LDA on r2SCAN+rVV10 geometries gives a freestanding (100)-oriented rutile TiO2 (P42/mnm) film 6 cation layers thick ((2×2) surface cell of 54 Å², 3 HF adsorbed per side) (remark: not checked against measurements; these methods wrongly put other TiO2 phases below rutile) an energy relative to the bulk rutile (P42/mnm) phase and free HF at 0 K of -106.7 meV per cation.